First-principles data

Task: estimate the HSE06 on r2SCAN geometries result for a Ga atom (bonded to 4 O; 2.91 Å from the defect) at an O vacancy holding two H (charge +2; as one H on metal and a hydroxyl; the missing O was bonded to 1 In, 1 Ga and 2 Zn; nearest metals Ga at 1.9 Å, Zn at 2.0 Å, Zn at 2.2 Å, In at 3.1 Å and Ga at 3.5 Å) in a-In–Ga–Zn–O with cation ratio In:Ga:Zn = 1:3:6 (remark: such values missed their lab check; a learned potential made the glass).
Answer: quadrupole coupling C_Q of ⁷¹Ga -18.6 MHz

Task: estimate the DFT (r2SCAN) result for a Ga atom (neighbours O at 1.82, 1.82 and 1.83 Å; H at 1.63 Å; nearest metal Zn at 2.66 Å; 1.63 Å from the defect) at interstitial H (charge -1; as H on metal; nearest metals Ga at 1.6 Å, Zn at 1.7 Å, In at 3.3 Å, Ga at 3.4 Å and In at 3.4 Å) in reduced-density amorphous InGaZnO<sub>4</sub> (ρ = 5.24 g cm⁻³) (remark: such values missed their lab check; a learned potential made the glass; usually not the lowest form at this charge; the sign means little, as η is near 1).
Answer: quadrupole coupling C_Q of ⁷¹Ga -7.9 MHz and field-gradient asymmetry η 0.88

Task: estimate the HSE06 on r2SCAN geometries result for a Ga atom (bonded to 4 O at 1.79 to 1.88 Å) in a-In–Ga–Zn–O with cation ratio In:Ga:Zn = 2:2:1 (defect-free, quenched sample 3) (remark: such values missed their lab check; a learned potential made the glass).
Answer: quadrupole coupling C_Q of ⁷¹Ga -25.5 MHz

Q: What does HSE06 on r2SCAN geometries give for a Ga atom (bonded to 4 O; 2.60 Å from the defect) at interstitial H (charge -1; as a hydroxyl; nearest metals Zn at 2.6 Å, Zn at 2.6 Å, Ga at 2.6 Å, Ga at 2.6 Å and In at 2.9 Å) in a-In–Ga–Zn–O with cation ratio In:Ga:Zn = 1:1:2 (remark: such values missed their lab check; a learned potential made the glass; metals trap two of the electrons, and in HSE06 such forms are almost never as stable as charge +1; includes a lasting rearrangement of the glass)?
A: The quadrupole coupling C_Q of ⁷¹Ga is 20.4 MHz.

Task: estimate the DFT (r2SCAN) result for a Ga atom (bonded to 4 O at 1.81 to 1.88 Å) (the higher in coupling of 2 such) in amorphous In-Ga mixed oxide with a molar In-to-Ga ratio of 2:1 (defect-free, quenched sample 2) (remark: such values missed their lab check; a learned potential made the glass).
Answer: quadrupole coupling C_Q of ⁷¹Ga 30.5 MHz and field-gradient asymmetry η 0.26

Task: estimate the r2SCAN with semicore states result for a Ga atom (bonded to 4 O at 1.81 to 1.92 Å) (the higher in coupling of 2 such) in a-In–Ga–Zn–O with cation ratio In:Ga:Zn = 4:2:3 (defect-free, quenched sample 4) (remark: such values missed their lab check; a learned potential made the glass).
Answer: quadrupole coupling C_Q of ⁷¹Ga 22.4 MHz

Task: estimate the LAK on r2SCAN geometries result for a Ga atom (bonded to 5 O; 3.94 Å from the defect) at an O vacancy holding two H (charge +2; as one H on metal and a hydroxyl; the missing O was bonded to 3 Ga; nearest metals Ga at 1.8 Å, Ga at 1.9 Å, Ga at 2.4 Å, Ga at 3.1 Å and Ga at 3.5 Å) in Ga<sub>2</sub>O<sub>3</sub> with an amorphous structure (remark: such values missed their lab check; a learned potential made the glass).
Answer: quadrupole coupling C_Q of ⁷¹Ga -12.5 MHz

Task: estimate the DFT (r2SCAN) result for a Ga atom (bonded to 4 O; 3.87 Å from the defect) at interstitial H (charge -1; as a hydroxyl; nearest metals Ga at 2.5 Å, Ga at 2.5 Å, Zn at 2.9 Å, Ga at 3.0 Å and Ga at 3.2 Å) in amorphous Ga-Zn oxide (Ga:Zn = 2:1) (remark: such values missed their lab check; a learned potential made the glass; metals trap two of the electrons, and in HSE06 such forms are almost never as stable as charge +1; includes a lasting rearrangement of the glass).
Answer: quadrupole coupling C_Q of ⁷¹Ga 16.2 MHz and field-gradient asymmetry η 0.39

Task: estimate the HSE06 on r2SCAN geometries result for a Ga atom (neighbours O at 1.85, 1.86 and 1.87 Å; H at 1.57 Å; nearest metal Ga at 3.03 Å; 1.57 Å from the defect) at interstitial H (charge -1; as H on metal; nearest metals Ga at 1.6 Å, Ga at 2.4 Å, Zn at 2.4 Å, Ga at 2.8 Å and Zn at 2.9 Å) in a-In–Ga–Zn–O with cation ratio In:Ga:Zn = 1:3:2 (remark: such values missed their lab check; a learned potential made the glass; usually not the lowest form at this charge; includes a lasting rearrangement of the glass).
Answer: quadrupole coupling C_Q of ⁷¹Ga -18.8 MHz and field-gradient asymmetry η 0.63

Task: estimate the DFT (r2SCAN) result for a Ga atom (bonded to 4 O at 1.81 to 1.95 Å) in amorphous In-Ga mixed oxide with a molar In-to-Ga ratio of 1:2 (defect-free, quenched sample 2) (remark: such values missed their lab check; a learned potential made the glass).
Answer: quadrupole coupling C_Q of ⁷¹Ga 21.3 MHz and field-gradient asymmetry η 0.88

Q: What does LAK on r2SCAN geometries give for a Ga atom (bonded to 5 O at 1.84 to 2.24 Å) in a-In–Ga–Zn–O with cation ratio In:Ga:Zn = 3:1:2 (defect-free, quenched sample 4) (remark: such values missed their lab check; a learned potential made the glass)?
A: The quadrupole coupling C_Q of ⁷¹Ga is 23.6 MHz.

Q: What does LAK on r2SCAN geometries give for a Ga atom (bonded to 4 O at 1.81 to 1.88 Å) in a-In–Ga–Zn–O with cation ratio In:Ga:Zn = 2:1:1 (defect-free, quenched sample 2) (remark: such values missed their lab check; a learned potential made the glass; the sign means little, as η is near 1)?
A: The quadrupole coupling C_Q of ⁷¹Ga is 14.9 MHz.

Q: What does HSE06 on r2SCAN geometries give for a Ga atom (bonded to 4 O; to 5 O without the defect; 2.07 Å from the defect) at an O vacancy holding two H (charge +2; as one H on metal and a hydroxyl; the missing O was bonded to 2 In, 1 Ga and 1 Zn; nearest metals Zn at 2.0 Å, Ga at 2.1 Å, In at 2.5 Å, In at 2.9 Å and Ga at 3.2 Å) in a-In–Ga–Zn–O with cation ratio In:Ga:Zn = 1:2:1 (remark: such values missed their lab check; a learned potential made the glass)?
A: The quadrupole coupling C_Q of ⁷¹Ga is 14.1 MHz.

Q: What does HSE06 on r2SCAN geometries give for a Ga atom (bonded to 5 O; to 6 O without the defect; 2.32 Å from the defect) at an O vacancy (charge +2; the missing O was bonded to 2 In and 2 Ga; nearest metals In at 2.2 Å, Ga at 2.2 Å, Ga at 2.3 Å, In at 2.4 Å and In at 3.0 Å) in a-In–Ga–Zn–O with cation ratio In:Ga:Zn = 3:2:1 (remark: such values missed their lab check; a learned potential made the glass; includes a lasting rearrangement of the glass)?
A: The quadrupole coupling C_Q of ⁷¹Ga is -3.9 MHz.

Q: What does HSE06 on r2SCAN geometries give for a Ga atom (bonded to 4 O at 1.78 to 1.93 Å) in amorphous In-Ga oxide (In:Ga = 1:1) (defect-free, quenched sample 3) (remark: such values missed their lab check; a learned potential made the glass; the sign means little, as η is near 1)?
A: The quadrupole coupling C_Q of ⁷¹Ga is -22.5 MHz.

Task: estimate the HSE06 on r2SCAN geometries result for a Ga atom (bonded to 5 O; 2.64 Å from the defect) at interstitial H (charge +1; as a hydroxyl; nearest metals Ga at 2.3 Å, Ga at 2.6 Å, Ga at 2.6 Å, Ga at 2.7 Å and Ga at 2.9 Å) in amorphous In-Ga mixed oxide with a molar In-to-Ga ratio of 1:5 (remark: such values missed their lab check; a learned potential made the glass).
Answer: quadrupole coupling C_Q of ⁷¹Ga -16.7 MHz